Calculated properties

Crystal, Space group, Theory, Volume per atom [Å^3/atom]
B2 IrAl, Pm-3m, r2SCAN meta-GGA, 13.4